DFT results

Calculations on InScO3 (R32, rhombohedral) with PBE yield a hole effective mass (harmonic mean over directions) of 1.386 m₀.

With PBE, we obtain for Cu2PbPAs (P4mm, tetragonal) (under an applied pressure of 4 GPa) an average volume per atom of 20.1 Å³/atom.